Relaxed structures from a DFT study of the aqueous cleavage of the Nb-O bond of NbO(OH)2-ONbO(OH)2 (a cluster model of Nb2O5) by HF with H3O⁺; 3 further explicit waters, its parts already together

They can include metastable forms and fragments. Learned potentials proposed many of the starting structures.

An intermediate (1 F, 14 H, 2 Nb and 11 O atoms, charge +1, singlet), relaxed in B3LYP-D4 in a continuum of water:
28
pbc="F F F"
O 1.185 -0.057 2.096
Nb -0.938 -0.042 1.538
O -1.527 0.971 2.814
O -2.594 -0.625 0.664
O -0.388 1.137 0.176
Nb -0.251 1.648 -1.707
O 1.656 2.048 -1.688
O -0.957 -1.764 2.964
O -2.119 0.414 -1.792
F -0.404 1.242 -3.615
O 0.761 -0.656 -1.913
O -0.123 -1.89 0.318
O 2.908 0.515 0.239
O -0.964 3.221 -1.684
H -0.786 -2.56 0.09
H -3.45 -0.362 1.04
H -0.434 -2.567 2.798
H -2.282 -0.172 -2.548
H 1.963 2.969 -1.69
H 0.526 -1.101 -2.744
H -2.417 -0.058 -0.968
H 1.872 0.164 1.38
H 1.732 -0.641 -1.896
H 0.221 -1.545 -0.545
H -0.918 -1.591 3.919
H 2.51 1.106 -0.445
H 1.534 -0.794 2.624
H 3.683 0.99 0.575

The products' complex (1 F, 14 H, 2 Nb and 11 O atoms, charge +1, singlet), relaxed in B3LYP-D4 in a continuum of water:
28
pbc="F F F"
O -1.975 3.048 -1.355
Nb 0.137 2.035 -1.058
O 1.517 1.013 -0.767
O -0.859 1.739 0.897
O -1.122 0.321 -1.431
Nb -0.043 -2.114 1.383
O 0.921 -2.526 3.008
O 0.327 2.409 -2.933
O 1.818 -1.025 0.896
F -1.376 -3.504 1.54
O 1.299 -3.989 0.635
O 0.703 3.701 -0.28
O -0.27 -1.928 -0.583
O -0.956 -0.705 1.866
H 2.263 -3.878 0.685
H -0.932 0.811 1.272
H -0.25 3.017 -3.424
H 2.355 -0.721 1.645
H -0.804 -0.598 -1.105
H 1.127 -4.345 -0.252
H -2.083 0.376 -1.305
H -2.626 2.94 -0.642
H 1.684 -3.121 3.076
H 0.11 4.468 -0.221
H 0.303 -2.369 -1.228
H 1.749 -0.263 0.25
H -2.457 2.892 -2.184
H -0.559 2.317 1.617

The products' complex (1 F, 14 H, 2 Nb and 11 O atoms, charge +1, singlet), relaxed in B3LYP-D4 in a continuum of water:
28
pbc="F F F"
O -3.666 -1.009 0.87
Nb -2.258 -0.664 -0.39
O -3 -1.457 -1.974
O -1.395 0.892 0.865
O -0.981 -1.741 0.08
Nb 2.474 0.492 0.131
O 1.493 0.98 -1.223
O -1.037 0.528 -1.83
O 3.595 2.021 0.45
F 3.865 -0.561 -0.742
O 1.669 -1.613 0.239
O -3.608 1.22 -0.852
O 1.083 0.752 1.516
O 3.629 -0.33 2.076
H -4.565 1.114 -0.726
H -1.644 1.82 0.725
H 3.35 -1.206 2.389
H -0.413 0.857 1.134
H -3.529 -1.511 1.689
H 0.678 -1.713 0.2
H 2.045 -2.252 -0.387
H -1.069 0.241 -2.756
H 3.582 2.816 -0.106
H -3.494 1.653 -1.714
H -0.079 0.726 -1.615
H 1.222 0.46 2.43
H -2.546 -2.14 -2.494
H 4.597 -0.376 2.012

The reactants' complex (1 F, 14 H, 2 Nb and 11 O atoms, charge +1, singlet), relaxed in B3LYP-D4 in a continuum of water:
28
pbc="F F F"
O 1.727 1.248 -0.183
Nb -0.069 1.351 -1.685
O -1.167 1.217 -3.016
O -0.07 3.237 -1.304
O -1.059 0.65 -0.209
Nb -1.471 -0.21 1.446
O -3.197 -0.174 1.48
O 0.792 -0.623 -2.155
O -1.35 -2.187 0.472
F 0.994 -2.393 -0.41
O 0.883 -0.701 1.49
O 1.686 1.846 -3.014
O -1.297 -1.676 3.157
O -0.954 1.108 2.743
H 2.261 2.578 -2.731
H -0.512 3.881 -1.88
H 0.438 -1.055 -2.948
H -0.457 -2.396 0.035
H -2.054 -2.391 -0.165
H 1.275 -0.938 2.345
H 1.11 -1.431 0.84
H 1.566 0.589 0.536
H 0.91 -1.348 -1.442
H 2.276 1.113 -3.262
H -1.689 -2.556 3.026
H -1.601 -1.363 4.025
H 2.62 1.077 -0.522
H -1.588 1.545 3.334
